DFT results

Ca3Ta3VN8 in R-3m by r2SCAN => Fermi-level DOS projected onto Ca 3d orbitals (per eV per Ca atom) 0.16, Fermi-level DOS projected onto Ta 5d orbitals (per eV per Ta atom) 0.35, Fermi-level DOS projected onto V 3d orbitals (per eV per V atom) 1.91, Fermi-level DOS projected onto N 2p orbitals (per eV per N atom) 0.096
Zr2(PO4)3 in R-3c by r2SCAN => Fermi-level DOS projected onto Zr 4d orbitals (per eV per Zr atom) 0.021, Fermi-level DOS projected onto P 3p orbitals (per eV per P atom) 0.004, Fermi-level DOS projected onto O 2p orbitals (per eV per O atom) 0.68
Y$_{2}$Co$_{3}$Ga$_{5}$ in Ibam by r2SCAN => Fermi-level DOS projected onto Y 4d orbitals (per eV per Y atom) 0.34, Fermi-level DOS projected onto Co 3d orbitals (per eV per Co atom) 0.61, Fermi-level DOS projected onto Ga 4s orbitals (per eV per Ga atom) 0.013, Fermi-level DOS projected onto Ga 4p orbitals (per eV per Ga atom) 0.19
Sr$_{3}$Cu$_{4}$Sn$_{4}$ in I-43m by r2SCAN => Fermi-level DOS projected onto Sr 4d orbitals (per eV per Sr atom) 0.35, Fermi-level DOS projected onto Cu 3d orbitals (per eV per Cu atom) 0.15, Fermi-level DOS projected onto Sn 5s orbitals (per eV per Sn atom) 0.061, Fermi-level DOS projected onto Sn 5p orbitals (per eV per Sn atom) 0.60
Zr2PdAu in Pmc21 by r2SCAN => Fermi-level DOS projected onto Zr 4d orbitals (per eV per Zr atom) 1.27, Fermi-level DOS projected onto Pd 4d orbitals (per eV per Pd atom) 0.23, Fermi-level DOS projected onto Au 5d orbitals (per eV per Au atom) 0.14
Ti3Fe2Sn3 in P-62m by r2SCAN => Fermi-level DOS projected onto Ti 3d orbitals (per eV per Ti atom) 0.44, Fermi-level DOS projected onto Fe 3d orbitals (per eV per Fe atom) 0.39, Fermi-level DOS projected onto Sn 5s orbitals (per eV per Sn atom) 0.023, Fermi-level DOS projected onto Sn 5p orbitals (per eV per Sn atom) 0.12
Li$_{2}$Mg$_{2}$RuPdSn$_{2}$ in P-4m2 by r2SCAN => Fermi-level DOS projected onto Ru 4d orbitals (per eV per Ru atom) 1.39, Fermi-level DOS projected onto Pd 4d orbitals (per eV per Pd atom) 0.17, Fermi-level DOS projected onto Sn 5s orbitals (per eV per Sn atom) 0.047, Fermi-level DOS projected onto Sn 5p orbitals (per eV per Sn atom) 0.62
SrTl$_{2}$ in P6$_{3}$/mmc by r2SCAN => Fermi-level DOS projected onto Sr 4d orbitals (per eV per Sr atom) 0.14, Fermi-level DOS projected onto Tl 6s orbitals (per eV per Tl atom) 0.049, Fermi-level DOS projected onto Tl 6p orbitals (per eV per Tl atom) 0.13